Simulation summary

NiAs-type magnesium selenide, +1% biaxial strain in the (0001) plane by HSE06 -> theoretical minimum direct energy gap 3.296 eV; vs observed: unstrained MgSe (zinc blende, F-43m): band gap = 4.05 eV (300 K)
SiGe (#4), -2% uniaxial strain along [100] by GFN1-xTB (tight binding) -> volume 21.1 Å³ per atom
Rb₂SeBr₄ (#139), +2% biaxial strain in the (110) plane, other dimensions held by rSCAN -> ΔE vs. the undeformed cell 1.874 meV/atom, mean biaxial stress (tension positive) 0.423 GPa
CdTi₄SnC₂ (#187) by r²SCAN+rVV10 -> volume 14.8 Å³ per atom